Computed values

2H-zinc(II) sulfide, -4.5% uniaxial strain along [1-100] by DFT (r2SCAN) → elastic strain energy 12.10 meV per atom, axial stress under uniaxial loading (tensile positive) -4.246 GPa
monoclinic BaBiO6SbSr (Cm, no. 8) by r2SCAN+D4 → conduction-band effective mass 0.39 m_e